Computed values

- one Ti adatom on freestanding perfect 1H-MoS₂ monolayer with the in-plane lattice expanded by 6% biaxially, at the transition state for crossing the sheet: r2SCAN+rVV10 (remark: the spin state depends on the k-mesh; the highest hop lies on one face, not in the crossing) Hirshfeld moment of Ti 1.96 μB, net spin moment 2 μB